Crystal, Space group, System, Theory, Remark, Result
TlPtTa, F4̄3m, -, PBEsol, -, VRH shear modulus G 57.66 GPa; Hill-averaged Young's modulus 155.6 GPa; elastic stiffness coefficient c11 235.5 GPa; elastic stiffness coefficient c12 139.6 GPa; elastic stiffness coefficient c44 65.24 GPa
Ti4Nb3, R-3m, -, SCAN, -, V/N 17.3 Å³/atom
HgZn4Te4S, I-4, -, Stillinger-Weber (force field), -, lowest ω_opt(Γ) (< 0 if imaginary) 73.22 cm⁻¹
Zn3SeTe2, I-4m2, -, PET-MAD-S 1.6+D3(BJ) (machine-learned potential), -, bulk modulus B_0 53 GPa
K₂Mg₂SbBi, P4mm, -, PBEsol, -, formation energy per atom -0.54 eV per atom
AlIrOsZr, F4̄3m, -, HSE06, -, calculated VBM–CBM gap 1.06 eV
Hg₄S₃Te, Pmn2₁, -, HISS, -, calculated VBM–CBM gap 0.69 eV
SnMgPb₃S₅, R3m, -, SCAN, -, m_e* 0.28 mₑ
Mo₂VZr₂, R3̄m, -, HISS, without LO-TO splitting, ω_max(Γ) 233 cm⁻¹
SnZrSe₂Te₂, P3m1, -, LDA, -, V/N 26.7 Å³/atom
Be2CdZnS4, P3m1, -, r2SCAN+D3(BJ)-ATM, -, total (electronic + ionic) dielectric constant 8.2
Al₆Ni₃CoTi₂, I4mm, -, LDA, doubtful: it includes the strain energy of another functional's geometry, enthalpy of mixing ΔH_mix from the P4/mmm end members TiNi₂Al₃ and TiCo₂Al₃ 8.841 meV atom⁻¹
NbRe4, I4/mmm, -, HSE06, -, calculated VBM–CBM gap 0.00 eV
BaCu3, R-3m, on the lattice of BaPt3, HSE06, doubtful, Fermi-surface average of v_F 6.652 10⁵ m/s
Al5As3O3, Pmm2, -, SevenNet-0 (machine-learned potential), -, formation energy per atom -1.35 eV per atom
TlPSSe2, Immm, -, LDA, doubtful: it relaxed to a cell whose proportions differ from the given one's by over 8%, V/N 23.8 Å³/atom
Sc₂SbBi, P6₃/mmc, "(0001) plane strained biaxially by +1.5%, remaining dimensions unchanged", LDA, -, calculated VBM–CBM gap 0.00 eV
In₂Cu₃PdZr₂, P4̄m2, -, PBEsol, -, intrinsic resistivity at 300 K 19.8 μΩ-cm
Al₂RuHf, F4̄3m, -, LDA, doubtful: the gap is so narrow that the bands may be crossed or inverted, calculated VBM–CBM gap 0.09 eV
niobium diarsenide, C2/m, ε_biax = -1.5% in the (100) plane, PET-OMat-S (machine-learned potential), -, E_strained − E_unstrained 5.249 meV atom⁻¹; mean in-plane stress (negative in compression) -3.139 GPa
CoPdCaP₂, F222, -, r2SCAN+rVV10, -, "near-Fermi-level density of states (DOS, window half-width ≈ 0.4 eV) 0.348 states/eV per atom; spin polarization near the Fermi level -19.25 %; largest on-site spin moment 1.471 μB"
Ga₃In₃Y₂N₈, P3m1, -, DSH, -, "calculated direct gap E_g,dir 1.809 eV"
EuCa3Zn2, P4mm, -, PET-OMat-S (machine-learned potential), -, VRH shear modulus G 16.37 GPa; Hill-averaged Young's modulus 39.53 GPa; elastic stiffness coefficient c11 45.64 GPa; elastic stiffness coefficient c12 11.29 GPa; elastic stiffness coefficient c13 13.63 GPa; elastic stiffness coefficient c33 35.11 GPa
linzhiite (iron disilicide), -, -, HISS, -, lowest ω_opt(Γ) (< 0 if imaginary) 241.1 cm⁻¹